Calculated properties

TlCoCl3 in P63/mmc (spins up-up-down-down) was studied in AM05, where its net magnetic moment μ equals 0.00 Bohr magnetons per atom.
NiOF₃ in C2/m, #12 was studied in HISS, where its net magnetic moment μ equals 0.40 Bohr magnetons per atom.
Within HSE06, ZrMo₂CrN₄ in P3m1, #156 is found to have a net magnetic moment μ of 0.33 Bohr magnetons per atom.
Within r2SCAN, Mn5Ni in P4/mmm (remark: doubtful) is found to have a net magnetic moment μ of 0.54 Bohr magnetons per atom.
Within LDA, CrVO4-type PVO4 in Cmcm (spins up-up-down-down) is found to have a net magnetic moment μ of 0.00 Bohr magnetons per atom.
RuAg₃Co₂ in P3m1, #156 (lattice parameters set to RuNi₃Co₂ values) was studied in mTASK, where its net magnetic moment μ equals 0.69 Bohr magnetons per atom.
La₄Ni₃PdO₁₀ in P1̄, #2 was studied in r2SCAN, where its net magnetic moment μ equals 0.22 Bohr magnetons per atom.
Na2MnSnO4 in P2/m (spins ferromagnetic) was studied in PBEsol, where its net magnetic moment μ equals 0.61 Bohr magnetons per atom.